one In adatom at the A step of Ir(111), the step with a square microfacet
functional: RPBE
remark: the same calculation in r2SCAN+rVV10 missed its lab check on barriers
migration barrier on the upper terrace, by hopping: 0.040 eV
diffusion barrier for hopping along the lower step edge: 0.421 eV
activation energy for hopping down over the step edge, starting at the upper edge: 0.000 eV
ES barrier for descent by hopping, E$_{saddle}$(step) − E$_{saddle}$(terrace): -0.022 eV

one Co adatom at the A step of Pt(111), the step with a square microfacet
functional: r2SCAN+rVV10
remark: this method missed its lab check on barriers; the slab's magnetism may be an artefact
migration barrier on the upper terrace, by hopping: 0.175 eV
diffusion barrier for hopping along the lower step edge: 0.681 eV
activation energy for hopping down over the step edge, starting at the upper edge: 0.425 eV
ES barrier for descent by hopping, E$_{saddle}$(step) − E$_{saddle}$(terrace): 0.188 eV
descent saddle-point energy for the exchange mechanism, relative to the upper-edge adsorption site: 0.384 eV
step-edge (Ehrlich–Schwoebel) barrier for interlayer exchange, descent saddle minus terrace saddle: 0.147 eV

one Ir adatom at the A step of Ni(111), the step with a square microfacet
functional: RPBE
remark: the same calculation in r2SCAN+rVV10 missed its lab check on barriers
migration barrier on the upper terrace, by hopping: 0.041 eV
diffusion barrier for hopping along the lower step edge: 0.626 eV
activation energy for hopping down over the step edge, starting at the upper edge: 0.859 eV
ES barrier for descent by hopping, E$_{saddle}$(step) − E$_{saddle}$(terrace): 0.651 eV
descent saddle-point energy for the exchange mechanism, relative to the upper-edge adsorption site: 0.050 eV
step-edge (Ehrlich–Schwoebel) barrier for interlayer exchange, descent saddle minus terrace saddle: -0.158 eV

a single Au adatom at a B step (with a triangular microfacet) of Co(0001)
functional: r2SCAN+rVV10
remark: this method missed its lab check on barriers
migration barrier on the upper terrace, by hopping: 0.069 eV
diffusion barrier for hopping along the lower step edge: 0.340 eV
activation energy for hopping down over the step edge, starting at the upper edge: 0.274 eV
ES barrier for descent by hopping, E$_{saddle}$(step) − E$_{saddle}$(terrace): 0.188 eV
descent saddle-point energy for the exchange mechanism, relative to the upper-edge adsorption site: 0.045 eV
step-edge (Ehrlich–Schwoebel) barrier for interlayer exchange, descent saddle minus terrace saddle: -0.042 eV

isolated Al adatom at the B-type step (triangular microfacet) on Au(111)
functional: DFT (PBEsol)
remark: the same calculation in r2SCAN+rVV10 missed its lab check on barriers; the adatom is metastable, as it's lower once it enters or rearranges the surface
migration barrier on the upper terrace, by hopping: 0.112 eV
diffusion barrier for hopping along the lower step edge: 0.214 eV
activation energy for hopping down over the step edge, starting at the upper edge: 0.304 eV
ES barrier for descent by hopping, E$_{saddle}$(step) − E$_{saddle}$(terrace): 0.131 eV
descent saddle-point energy for the exchange mechanism, relative to the upper-edge adsorption site: 0.029 eV
step-edge (Ehrlich–Schwoebel) barrier for interlayer exchange, descent saddle minus terrace saddle: -0.144 eV